Calculated properties

Task: estimate the PBEsol on HSE06 geometries result for the complex formed by an O vacancy and Hf-site Ti in polar orthorhombic HfO2 (Pca21, no. 29) (charge -1, spin 1/2, on the O site with 4 Hf at a mean 2.18 Å, about C1 symmetry) (remark: the electron may be partly the host's own).
Answer: integrated spin density summed over all Hf sites 0.10 electrons, integrated spin density summed over all O sites 0.13 electrons and integrated spin density summed over all Ti sites 0.77 electrons

Task: estimate the LC-ωPBE-D3(BJ)/SMD//B3LYP-D4 result for the aqueous-phase oxidation of GeH(OH)2-SiH3 (a model cluster for SiGe) with H2SO5 at the Ge-Si bond (3 further explicit waters, etchant at 1 mol/L, its parts already together, multistep oxidation) (remark: this method missed its lab check; ωB97M-V's barriers for Ge and SiGe are far above those from measured etch rates).
Answer: ΔG‡ at 25 °C (maximum rise in G from the reactants or any prior minimum) 86.8 kJ/mol and log₁₀(k_TST/s⁻¹) per bond (25 °C, [preassociated etchant] = 1 M) -2.4

Q: What does rev-vdW-DF2 give for MoCl4* dissociation into MoCl3* and Cl* on Si-terminated Mo3Si(110) with 5.9 preadsorbed I atoms per nm² (1.35 nm² cell)?
A: The Mo–Cl distance in the transition state, breaking bond is 3.32 Å, the ν‡ (magnitude of the imaginary frequency, fixed slab) is 28 1/cm, the net Bader charge on the adsorbate in the activated complex is -0.53 e and the zero-point vibrational energy correction to the forward reaction barrier is 0.00 eV.

Task: estimate the binary-encounter-Bethe (BEB) theory on G0W0 levels//ωB97X-D3(BJ) result for gaseous BMe2(acac) (name: (acetylacetonato)dimethylborane) (remark: not checked against measurements).
Answer: rate coefficient for ionization by electron impact (Maxwell–Boltzmann distribution, k_BT_e = 2 eV) 4.8e-16 m³/s, rate coefficient for ionization by electron impact (Maxwell–Boltzmann distribution, k_BT_e = 3 eV) 4.1e-15 m³/s, rate coefficient for ionization by electron impact (Maxwell–Boltzmann distribution, k_BT_e = 5 eV) 2.8e-14 m³/s and rate coefficient for ionization by electron impact (Maxwell–Boltzmann distribution, k_BT_e = 10 eV) 1.6e-13 m³/s

Task: estimate the HSE06 result for Ca on Y's site next to a vacancy of O in cubic Y2O3 (Ia-3) (in its lowest form at each charge) (remark: the supercell may bias an open shell's anisotropy; not checked against measurements).
Answer: Fermi level above EV at which the stable charge state changes between +1 and 0, for a hydrostatic volume change of -1.5% 3.452 eV, Fermi level above EV at which the stable charge state changes between +1 and 0, for a hydrostatic volume change of +1.5% 3.482 eV, (+1/0) transition level above the valence band maximum under -2% biaxial (001) in-plane strain, for the lowest-energy orientation 3.454 eV, (+1/0) transition level above the valence band maximum under +2% biaxial (001) in-plane strain, for the lowest-energy orientation 3.470 eV, (+1/0) charge transition level above the VBM at -1% strain under uniaxial stress along [110], most favorable defect orientation 3.470 eV and (+1/0) charge transition level above the VBM at +1% strain under uniaxial stress along [110], most favorable defect orientation 3.476 eV

Task: estimate the r2SCAN on HSE06 geometries result for the complex formed by Al-site Si and Al-site Ge in alpha-Al2O3 (charge +1, spin 1/2, about C1 symmetry, nucleus: Ge with 5 O at 1.87 to 2.14 Å, part of the defect and with the most spin) (remark: this charge is never the stable one; the isotropic part lacks core polarization).
Answer: isotropic hyperfine coupling A_iso of the ⁷³Ge nucleus -1535 MHz and ⁷³Ge anisotropic hf coupling A_aniso (A∥ = A_iso + 2A_aniso) -3.10 MHz

Q: What does HSE06 give for Pd on Bi's site in BiSbTe3 (P2/m) (an ordered alloy)?
A: The distance between Pd and its nearest neighbor Te in the 0 charge state is 2.69 Å, the off-center displacement of Pd (charge state 0) is 0.28 Å, the distance between Pd and its nearest neighbor Te in the -1 charge state is 2.67 Å, the off-center displacement of Pd (charge state -1) is 0.24 Å, the distance between Pd and its nearest neighbor Te in the -3 charge state is 2.61 Å and the off-center displacement of Pd (charge state -3) is 1.70 Å.

Task: estimate the HSE06 result for interstitial H near the Ge(001)/Al2O3 interface (2.2 Å into the Ge from interface 2, the lower (001) face of Ge against Al2O3, bonded to 1 O at charge +1, bonded to 1 Ge at charge -1) (remark: one site in one model).
Answer: net spin magnetic moment in charge state -1 0.00 Bohr magnetons, nearest-neighbour distance of the H atom (H–Ge), q = -1 1.591 Å and IAO charge of the H atom, charge state -1 -0.09 e

Q: What does GGA-PBEsol give for perovskite-phase SrHfO3 with C occupying 1 of the Hf sites in 8 formula units (stress-free, space group P1, pseudocubic axes a ≤ b ≤ c, single domain at 0 K and fixed strain) (remark: not checked against measurements)?
A: The differential permittivity along c averaged over fields from −1 to +1 MV/cm is 26.4, the ΔPc at 1 MV/cm (E ∥ c, stiffer sense) is 2.20 μC/cm², the stored energy density at 1 MV/cm along c (stiffer field polarity) is 1.09 J/cm³, the field-induced polarization at 1 MV/cm along c (softer field polarity) is 2.29 μC/cm² and the c-axis energy storage density (ESD) at 1 MV/cm for the softer polarity is 1.15 J/cm³.

Task: estimate the r²SCAN result for an O atom (bonded to 3 Ga; 3.72 Å from the defect) at an O vacancy holding one H (charge +1; as H on metal; the missing O was bonded to 3 Ga and 1 Zn; nearest metals Ga at 1.7 Å, Ga at 2.1 Å, Ga at 2.3 Å, Zn at 2.8 Å and Ga at 3.5 Å) in amorphous Ga-Zn oxide (Ga:Zn = 5:1) (remark: not checked against measurements; a learned potential made the glass; without the cell's charged background, about 0.2 eV higher per unit of positive charge; with the core hole its sign may differ).
Answer: ΔEB(O 1s, initial state) with respect to the pristine-film O average 0.12 eV and ΔEB(O 1s, initial state) with respect to the same site in the defect-free cell 0.19 eV

Q: What does PBEsol on HSE06 geometries give for the complex formed by Zr-site Y and O-site C in monoclinic ZrO2 (P21/c, no. 14) (charge 0, spin 1/2, on the O site with 3 Zr at a mean 2.09 Å, about C1 symmetry, nucleus: O with 3 Zr at 2.04 to 2.15 Å, 2.74 Å from the atom with the most spin) (remark: the sign means little, as η is near 1)?
A: The e²qQ/h for ¹⁷O is 0.33 MHz.

Task: estimate the rev-vdW-DF2 result for the reaction TaH(NH2)Cp2* → TaHCp2* + NH2* on N-terminated ε-TaN(10-11) (remark: this method puts whole depositions too far uphill; an adsorbate's ring lies on the surface, and has nearly left its metal).
Answer: ΔE of reaction with adsorbates at infinite separation -1.23 eV